Calculated properties

formula & space group & theory & remark & alloy formation enthalpy from the P-3m1 parent compounds HfTe2 and NbTe2 [meV per atom] \\
\hline
Hf2NbTe6 & P-31m & LDA & doubtful: it includes the strain energy of another functional's geometry & 20.67 \\